Computed values

compound; case; method; remark; O-H distance in the transition state (breaking bond) [Å]; magnitude of the transition state's imaginary frequency (rigid slab) [cm-1]; net Bader charge on the adsorbate in the transition state [e]; zero-point correction to the forward barrier [eV]
elementary step CH₃CH(CH₃)OH* → CH₃CH(CH₃)O* + H* on CH₂CHCH₂-covered Rh(111) with 3.0 preadsorbed CH₂CHCH₂ per nm²; slab cell with a surface area of 1.01 nm²; rev-vdW-DF2; -; 1.51; 535; -0.33; -0.20
H₂O* → OH* + H* on Ru(101̄5) with 2.4 Me-amd per nm²; 1.69 nm² cell, Me-amd: N,N'-dimethylacetamidinate; rev-vdW-DF2; -; 1.44; 1146; -0.40; -0.20
CH₃OH(ads) → CH₃O(ads) + H(ads) on MeCp-covered Ir(111) (1.9 MeCp/nm²); slab cell with a surface area of 1.61 nm²; rev-vdW-DF2; -; 1.41; 995; -0.25; -0.17
the reaction H2O* → OH* + H* on Mo(321) precovered with 2.4 (Cp) per nm²; 1.67 nm² cell; rev-vdW-DF2; the layer has a lower arrangement that the search missed; 1.34; 1258; -0.51; -0.19